First-principles data

palladium phosphide sulfide (Pbcn); r2SCAN+rVV10; density ρ: 5.18 g/cm3; E_compound − E_competing phases: -60 meV per atom; cohesive energy per atom: 4.20 eV per atom [lab value: density 5.23 g/cm³ (PdPS type, 298 K, X-ray density)]
L21 AlCo2Nb; r2SCAN+rVV10; density ρ: 7.61 g/cm3; E_compound − E_competing phases: -123 meV per atom; cohesive energy per atom: 5.56 eV per atom; density of states at the Fermi level: 0.20 per eV per atom
gallium arsenide; r2SCAN+rVV10; density ρ: 5.34 g/cm3; E_compound − E_competing phases: -441 meV per atom; cohesive energy per atom: 3.49 eV per atom [lab value: density 5.3 g/cm³ (zincblende, 300 K), cohesive energy 3.26 eV per atom (bulk 3D crystal)]
BaH4Se3 (Pmc21); r2SCAN+rVV10; density ρ: 3.87 g/cm3; E_compound − E_competing phases: 8 meV per atom; cohesive energy per atom: 3.09 eV per atom
CaGaGeH (P3m1); DFT (r2SCAN); density ρ: 4.36 g/cm3; E_compound − E_competing phases: -21 meV per atom; cohesive energy per atom: 3.31 eV per atom
α-Hg3S2Cl2 (I213); r2SCAN+rVV10; density ρ: 6.85 g/cm3; E_compound − E_competing phases: -61 meV per atom; cohesive energy per atom: 2.13 eV per atom [lab value: density 6.827 g/cm³ (corderoite, from X-ray cell)]
Co9LaSi4 (I4/mcm); DFT (r2SCAN); density ρ: 7.49 g/cm3; E_compound − E_competing phases: -15 meV per atom; cohesive energy per atom: 5.04 eV per atom; density of states at the Fermi level: 0.39 per eV per atom
RuSbS (P21/c); r2SCAN+rVV10; density ρ: 7.70 g/cm3; E_compound − E_competing phases: -36 meV per atom; cohesive energy per atom: 4.74 eV per atom [lab value: density 7.76 g/cm³ (arsenopyrite type, 298 K, X-ray density)]